Calculated properties

- RaPdO3 (space group P6_3mc, #186), silver replacing palladium (Ag_Pd), 1 out of 6: r2SCAN meta-GGA lattice parameter along the a axis 5.865 Å, cell parameter along the c axis 5.341 Å, average bond length at the dopant site (6 nearest neighbors) 2.106 Å, change in average atomic volume 0.329 %
- (101) RhIn2 surface (space group I4/mcm, #140), 6.4 Å thick film: MACE-MPA-0 (machine-learned potential) (remark: doubtful: the cells may differ in a second way, such as a distortion that only some of them made, so their differences needn't come from the stated change) surface energy σ 0.78 J m-2
- Mn2FeCo, (11-20)-oriented film, approximately 7 Å thick: DFT-LDA (remark: doubtful) electronic density of states near the Fermi level (within about 0.2 eV) 1.443 states/eV per atom, spin polarization near the Fermi level -1.94 %, maximum site-projected spin moment 3.386 Bohr magnetons
- SrCa2Zn2Ga2 (space group R-3m, #166), neutral vacant zinc site (Va_Zn), 28-atom cell, μi = μi(pure element): DFT (PBEsol) formation energy 1.17 eV
- Sr4GeS5 (space group I4, #79), neutral vacant germanium site (Va_Ge), 40-atom host supercell: HSE06 hybrid DFT computed maximum gap around the Fermi energy 1.718 eV, computed E_gap (HOMO-LUMO) 1.718 eV
- (10-10) Rh2Pt7 surface (space group P-31m, #162), 4.1 Å thick film: HSE06 hybrid DFT (remark: doubtful: it includes the strain energy of another functional's geometry) surface energy σ 2.13 J m-2
- (010) Zr2PtGe surface (space group P2_1/m, #11), 7.8 Å thick film: HISS+SOC workfunction 3.80 eV
- AlBNP (space group R3m), Cd substituting for Al, 1 in 13: PET-MAD-S 1.6+D3(BJ) (machine-learned potential) energy of substitution 2.88 eV
- (010) Mo2P3As surface (space group Cm, #8), 6.3 Å thick film: HSE06 hybrid DFT computed VBM–CBM gap 0.00 eV
- Sb2Te2SeS (space group P-1, #2): PET-OMAD-S+D3(BJ) (machine-learned potential) formation enthalpy -0.17 eV atom⁻¹
- CoAsO4 (space group C2/m): DFT-LDA (remark: doubtful) harmonic average of the effective mass of holes over crystal directions 4.343 m_e
- ScGa2AlN4 (space group Pm): PET-MAD-S 1.6 (machine-learned potential) bulk modulus B 178 GPa